First-principles data

At the HISS level, defect complex of N_O and F near the interface of amorphous Al$_2$O$_3$ on amorphous InGaZnO$_4$ (0.2 Å into the a-InGaZnO$_4$ from interface 1) (remark: one site in one model; the glass itself may hold the carrier; includes a wider rearrangement of the stack; the same calculation in HSE06 missed its lab check) shows a transition level above valence band of amorphous InGaZnO4 (+1/-2) of 3.33 eV.

According to RPBE, Si at an Co lattice site, (0001)⟨11-20⟩ edge dislocation, in Co in P6$_3$/mmc (dislocation with 1/3⟨11-20⟩ Burgers vector on the (0001) slip plane, line parallel to ⟨1-100⟩, supercell length 8.7 Å per defect along the line) has a distance from Si to its nearest atom (at the core) of 2.36 Å, a Löwdin charge of Si (at the core) of -0.68 e, a Hirshfeld moment of Si (at the core) of 0.10 μB, a distance of its best site from the core's centre of 5.0 Å and an excess Voronoi volume of its best site in the clean core of -2.4 %.

At the PBE0-D3(BJ)//ωB97X-D3(BJ) level, the gas-phase dissociative electron attachment e⁻ + SiMe3(OPh) → SiMe3 + OPh⁻ (remark: not checked against measurements) shows a thermochemical threshold energy at 0 K of 1.94 eV.

According to hybrid DFT (HSE06), an interstitial O2 molecule in amorphous In-Ga oxide (In:Ga = 1:1) (at a site beside a void where it rests at charge 0 as a triplet O2 molecule, with O bonded to no metal, and O bonded to no metal) (remark: a learned potential made the glass; not checked against measurements, and a related check on crystals missed; one site in one model) has a transition level below conduction band (0/-2) of 0.52 eV, a transition level below conduction band (0/-1) of 0.54 eV and a transition level below conduction band (-1/-2) of 0.50 eV.

According to DFT (r2SCAN), heavily doped Ge (Fd-3m) with In substituting for 1.56% of the host atoms (6.8×10²⁰ cm⁻³) (neutral dopants arranged periodically, fixed undoped r2SCAN cell, without spin-orbit interaction, E$_c$ evaluated at L) (remark: the same calculation in HSE06 missed its lab check; the band edge that is followed isn't the host's outermost in this method) has a calculated change in the band gap (undoped host with as many holes in jellium) of 0.008 eV.

According to transition-state theory on optB88-vdW//r2SCAN+rVV10, the reaction OH* + HCOOH → O2CH* + H2O on methyl-terminated amorphous SiO$_2$ with residual OH (2.8 Si-CH$_3$ and 1.4 OH per nm²), a model of SiOCH (1.45 nm² supercell, gas pressure 10 Pa) (remark: r2SCAN+rVV10 missed its lab check on sticking probabilities; one patch of a glass that a learned potential made; the saddle covers only part of the step; the slab may have a lower form) has a Arrhenius activation energy of the reaction from the adsorbed state (250 °C) of 0.95 eV, a log10 of the rate constant of the reaction from the adsorbed state in s⁻¹ (250 °C) of 2.2, a log10 of the reverse rate constant in s⁻¹ (250 °C) of 6.3 and a log10 of the reaction probability per collision (250 °C) of -7.2.

At the r2SCAN + transition-state theory with r2SCAN vibrations level, Ni vacancy in Ni2Al3 in P-3m1 (remark: this method missed its lab check on diffusion in compounds) shows a log10 of the defect's own diffusion coefficient in cm²/s at 300 °C (in the basal plane) of -24.3.

According to r2SCAN-D4//ωB97X-D3(BJ), the gas-phase dissociative ionization e⁻ + MoCpCl2 → MoCpCl + Cl⁺ + 2 e⁻ (remark: not checked against measurements) has a thermochemical threshold energy at 0 K of 17.06 eV.